Calculated properties

## MgSnO2 (space group P4/nmm, #129)
r²SCAN results
volume per atom: 15 A^3/atom

## GeC7 (space group P-43m, #215)
GGA-PBE results
static ε_r: 7